Simulation summary

Q: What does r2SCAN meta-GGA give for orthorhombic Y5Mg2Fe2 [No. 64]?
A: The Y 4d PDOS at EF (states/eV/Y atom) is 0.79 and the Fe 3d PDOS at EF (states/eV/Fe atom) is 0.51.

Q: What does r2SCAN meta-GGA give for Hf3CrNi12 [P4/mmm]?
A: The closest Cr–Ni contact distance is 2.50 Å, the shortest Ni–Ni bond length is 2.50 Å and the closest Hf–Ni contact distance is 2.59 Å.

Q: What does HSE06 hybrid DFT give for orthorhombic BiCrO4 [No. 65]?
A: The calculated band gap is 1.21 eV.

Q: What does r2SCAN+rVV10 give for monoclinic C14H8AsF8N3S [No. 15]?
A: The S NQCC (absolute value) is 28.9 MHz and the highest pure quadrupole resonance frequency of sulfur is 14.8 MHz.

Q: What does r2SCAN+rVV10 give for monoclinic Ba3Ag2As4 [No. 12]?
A: The plasma frequency ωp is 1.38 eV, the root-mean-square Fermi velocity is 4.58 ×10⁵ m/s, the electrical resistivity times electron MFP is 138 ×10⁻¹⁶ Ω m², the minimum plasma frequency is 0.46 eV, the ωp,max is 2.09 eV and the resistivity–mean free path product along the best axis is 71.0 ×10⁻¹⁶ Ω m².

Q: What does r2SCAN meta-GGA give for rhombohedral RuPt4 [No. 166] (remark: metallic, and in good metals electrons carry most of the heat)?
A: The Pugh ratio (K/G) is 3.32, the vl is 4.49 km s⁻¹, the transverse sound velocity is 2.08 km s⁻¹, the Debye-averaged speed of sound is 2.35 km s⁻¹, the characteristic Debye temperature Θ is 284 K and the glass limit of κ_lat is 0.79 W m⁻¹ K⁻¹.

Task: estimate the r2SCAN+U result for ZnVSi2O6 [C2/c].
Answer: mean-field estimate of the ordering temperature 196 K, θCW -196 K, total magnon bandwidth W_mag 34 meV, maximum spin wave speed c_max 14 km s⁻¹ and slowest magnon speed 2.1 km s⁻¹

Q: What does r2SCAN+U give for rhombohedral FeV6Sb3O24 [No. 146]?
A: The ΔE_hull is 0.0 meV atom⁻¹, the D_calc is 3.47 g/cm^3 and the formation energy with SOC is -2.051 eV per atom.

Q: What does r2SCAN+rVV10 give for trigonal Nb3Te2Se4 [No. 156]?
A: The 4p orbital population per Se atom (occupied states) is 4.3 and the occupied Se 4p band center relative to the Fermi level is -3.05 eV.

Task: estimate the r2SCAN+U result for tetragonal Li2MnF4 [No. 95].
Answer: ΔE_hull 34 meV atom⁻¹ and D_calc 3.16 g/cm^3

Q: What does HSE06 hybrid DFT give for 2-manganese tetraphosphide?
A: The calculated minimum direct energy gap is 1.69 eV and the calculated fundamental gap including spin–orbit effects is 1.54 eV.
As measured, MnP4 (monoclinic 8-layer (8L), C2/c) has a band gap of 0.28 eV (single crystal, thermal gap, twice the resistivity activation energy, resistivity vs temperature).

Q: What does r2SCAN meta-GGA give for TaO2 [Pbca]?
A: The mean net atomic charge of Ta from Bader analysis is 2.57 e and the mean net atomic charge of O from Bader analysis is -1.28 e.

Q: What does r2SCAN meta-GGA give for tetragonal Ti3Mn2Co [No. 123]?
A: The ratio of absorption cross-section to particle volume for a small sphere suspended in water at wavelengths of 400 to 700 nm is 8.8 μm²/μm³ and the ratio of absorption cross-section to particle volume for a small sphere suspended in water at wavelengths of 700 to 1350 nm is 4.7 μm²/μm³.

Q: What does r2SCAN meta-GGA give for CaLa2Pd9 [R-3m]?
A: The Re(ε) at 633 nm is -3.5 and the imaginary dielectric function ε2(633 nm) is 21.

Task: estimate the r2SCAN meta-GGA result for hexagonal IrZnIn2 [No. 194].
Answer: elastic stiffness C11 200 GPa, elastic stiffness C12 125 GPa, elastic stiffness C13 70.7 GPa, elastic stiffness C33 234 GPa and elastic stiffness C44 43.6 GPa

Q: What does r2SCAN shifted to the HSE06 gap+SOC give for Ba2SrUO6 [R-3]?
A: The ordinary refractive index at 589 nm is 1.97 and the index of refraction for c-polarized light (589 nm) is 1.94.

Q: What does r2SCAN+rVV10 shifted to the HSE06 gap give for monoclinic Ba5SnS6 [No. 12]?
A: The optical absorption edge at 1 μm⁻¹ (direct transitions only) is 3.18 eV, the calculated onset–gap separation (E_onset − E_gap) is 0.62 eV, the optical absorption edge at 10 μm⁻¹ (direct transitions only) is 3.73 eV, the direct absorption coefficient at 589 nm is 0.00 per μm and the ideal solar cell efficiency for a 0.5 μm thick absorber with direct absorption only is 3.8 %.

Q: What does r2SCAN meta-GGA give for rhombohedral Sc4S [No. 166]?
A: The DOS at the Fermi level is 0.71 per eV per atom.

Q: What does r2SCAN meta-GGA give for orthorhombic AcMg2TaN4 [No. 31]?
A: The mh* (∥ a) is 0.66 m_0, the m*h,b is 3.7 m_0 and the m*h,∥c is 13 m_0.

Q: What does r2SCAN meta-GGA give for Pt2GaSb [P-6m2]?
A: The unscreened intraband plasma energy is 6.96 eV, the lowest principal unscreened plasma frequency is 5.46 eV, the energy of the lowest-lying plasmon is 15.58 eV, the plasmonic figure of merit −ε′/ε″ at 633 nm is 0.54, the solar absorptivity of the opaque material is 36 % and the visible light transmission (VLT) through a 10 nm film is 32 %.

Task: estimate the r2SCAN meta-GGA result for monoclinic K2AuOH [No. 11].
Answer: 1s orbital population per H atom (occupied states) 0.3 and DOS-weighted average of E − E_VBM over occupied H 1s states -4.70 eV

Task: estimate the r2SCAN+U shifted to the HSE06 gap result for orthorhombic Mg6FeVO8 [No. 65].
Answer: refractive index in the long-wavelength limit 1.83, ε∞ 3.35, refractive index at 589 nm 1.86, Δn (long-wavelength limit) 0.018, birefringence (λ = 589 nm) 0.020 and optical absorption edge at 1 μm⁻¹ (direct transitions only) 2.91 eV

Task: estimate the r2SCAN+rVV10 result for triclinic C13H10Br2FNO [No. 2].
Answer: m*_DOS (electrons) 2.9 m_0, NC (300 K) 1.2e+20 per cm³, energy separation to the next conduction band 0.07 eV, mh* 16 m_0, m*_DOS,h 11 m_0 and valence band effective density of states Nv at room temperature 9.5e+20 per cm³

Task: estimate the r2SCAN meta-GGA result for the Mössbauer signal from 99Ru nuclei in orthorhombic Hf5Ru6Sb [No. 71].
Answer: ⟨δ⟩ relative to Ru metal -0.29 mm/s